compound, symmetry, functional, result
CaIrAs, I41md, r2SCAN meta-GGA, modulus of the arsenic nuclear quadrupole coupling e²Qq/h 44.6 MHz; max. NQR freq. (As) 24.0 MHz
CsPo2O6, Fd-3m, r2SCAN meta-GGA, density of states at the Fermi energy including spin-orbit interaction 0.05 per eV per atom